PET-MAD-S 1.6 (machine-learned potential) run on SnPbSeTe [P4/mmm] finished: volume per atom = 31.4 Å³ per atom